DFT results

formula, space group, case, functional, minimum Rh–O interatomic distance in charge state 0 [Å], "Rh displacement from the ideal lattice site, charge state 0 [Å]", minimum Rh–O interatomic distance in charge state -1 [Å], "Rh displacement from the ideal lattice site, charge state -1 [Å]"
tetragonal PbTiO3, P4mm, Rh on Pb's site, r2SCAN, 2.03, 1.69, 2.04, 1.58